Calculated properties

DFT-r2SCAN gives Sc6TeSe5 (space group C2/m) an imaginary part of the dielectric constant due to interband transitions at 0.5 eV of 31, an imaginary part of the dielectric constant due to interband transitions at 0.75 eV of 27, an imaginary part of the dielectric constant due to interband transitions at 1 eV of 26, an imaginary part of the dielectric constant due to interband transitions at 1.25 eV of 11, an imaginary part of the dielectric constant due to interband transitions at 1.5 eV of 7.1 and an imaginary part of the dielectric constant due to interband transitions at 2 eV of 3.5. DFT-r2SCAN predicts that W3Pt11 (space group Amm2) has an imaginary part of the dielectric constant due to interband transitions at 3 eV of 27 and an imaginary part of the dielectric constant due to interband transitions at 5 eV of 8.8. DFT-r2SCAN gives ZrTiSi4 (space group Amm2) an imaginary part of the dielectric constant due to interband transitions at 3 eV of 21 and an imaginary part of the dielectric constant due to interband transitions at 5 eV of 16. DFT-r2SCAN predicts that Y2Cu5Zn12 (space group R-3m) has an imaginary part of the dielectric constant due to interband transitions at 3 eV of 14 and an imaginary part of the dielectric constant due to interband transitions at 5 eV of 6.4. r2SCAN+rVV10 predicts that AsIF3 (space group Pc) has an imaginary part of the dielectric constant due to interband transitions at 0.5 eV of 0.02, an imaginary part of the dielectric constant due to interband transitions at 0.75 eV of 0.06, an imaginary part of the dielectric constant due to interband transitions at 1 eV of 0.06, an imaginary part of the dielectric constant due to interband transitions at 1.25 eV of 0.07, an imaginary part of the dielectric constant due to interband transitions at 1.5 eV of 0.11 and an imaginary part of the dielectric constant due to interband transitions at 2 eV of 1.4. DFT-r2SCAN predicts that Ca2Ni3AlSi4 (space group P-4m2) has an imaginary part of the dielectric constant due to interband transitions at 0.5 eV of 68, an imaginary part of the dielectric constant due to interband transitions at 0.75 eV of 34, an imaginary part of the dielectric constant due to interband transitions at 1 eV of 24, an imaginary part of the dielectric constant due to interband transitions at 1.25 eV of 19, an imaginary part of the dielectric constant due to interband transitions at 1.5 eV of 14 and an imaginary part of the dielectric constant due to interband transitions at 2 eV of 9.9. DFT-r2SCAN gives Sc3IrGa3Sn2 (space group P-62m) an imaginary part of the dielectric constant due to interband transitions at 0.5 eV of 14, an imaginary part of the dielectric constant due to interband transitions at 0.75 eV of 8.4, an imaginary part of the dielectric constant due to interband transitions at 1 eV of 12, an imaginary part of the dielectric constant due to interband transitions at 1.25 eV of 19, an imaginary part of the dielectric constant due to interband transitions at 1.5 eV of 19 and an imaginary part of the dielectric constant due to interband transitions at 2 eV of 23. DFT-r2SCAN predicts that ZrIr4Zn2Ga (space group P4/mmm) has an imaginary part of the dielectric constant due to interband transitions at 3 eV of 17 and an imaginary part of the dielectric constant due to interband transitions at 5 eV of 10.